Task: estimate the r2SCAN meta-GGA result for IrZn3 (P63/mmc).
Answer: nearest neighbours (Zn–Zn) 2.65 Å and nearest neighbours (Ir–Zn) 2.66 Å

Q: What does r2SCAN meta-GGA give for intermetallic CaPd$_{4}$In$_{2}$Al (R-3m)?
A: The nearest neighbours (Pd–Al) is 2.45 Å, the nearest neighbours (Pd–In) is 2.68 Å and the nearest neighbours (Ca–Pd) is 3.06 Å.